Formula & Case & Method & Remark & Result \\
\hline
thermal ALD growth of Mo on the Mo(110) surface by alternating Mo(η6-C6H5Et)2 and HCHO pulses & doses: 10 Pa for 2 s then 100 Pa for 10 s, with 5 s purges, PhEt: ethylbenzene & a mean-field microkinetic model on optB88-vdW//rev-vdW-DF2 (worse than guessing on published processes) & this model missed its lab check; the model has no sink for the precursor's carbon, so any that stays limits growth; saturation is unsure, as dense layers rebuild the surface; no growth of Mo, with solid C favoured; that may be false, as this functional puts deposition too far uphill & net Mo deposition per ALD cycle at 100 °C 0.00 atoms/nm²; net Mo deposition per ALD cycle at 200 °C 0.00 atoms/nm²; net Mo deposition per ALD cycle at 300 °C 0.00 atoms/nm²; net Mo deposition per ALD cycle at 400 °C 0.00 atoms/nm² \\
thermal-mode ALD of Mo3Si, step 1 MoO2Cl2, step 2 SiH4, step 3 H2, on the Si-terminated Mo3Si(110) growth surface & doses: 10 Pa for 2 s then 100 Pa for 10 s then 100 Pa for 10 s, with 5 s purges & a mean-field microkinetic model on optB88-vdW//rev-vdW-DF2 (worse than guessing on published processes) & this model missed its lab check; some by-products' volatility is assumed; saturation is unsure, as dense layers rebuild the surface; no growth of Mo3Si, with solid SiO2 favoured; that may be false, as this functional puts deposition too far uphill; not yet steady & net Mo deposition per ALD cycle at 100 °C 0.060 atoms/nm²; net Si deposition per ALD cycle at 100 °C 0.12 atoms/nm² \\
MoSi2 thermal ALD with alternating MoF6 and SiH2I2 pulses, MoF6 first, on Si-terminated tetragonal MoSi2(112) & doses: 10 Pa for 2 s then 100 Pa for 10 s, with 5 s purges & a mean-field microkinetic model on r2SCAN+rVV10//rev-vdW-DF2 (worse than guessing on published processes) & this model missed its lab check; saturation is unsure, as dense layers rebuild the surface; no growth of MoSi2, with solid MoF3 favoured; that may be false, as this functional puts deposition too far uphill & net Mo deposition per ALD cycle at 400 °C 0.00 atoms/nm²; net Si deposition per ALD cycle at 400 °C 0.00 atoms/nm² \\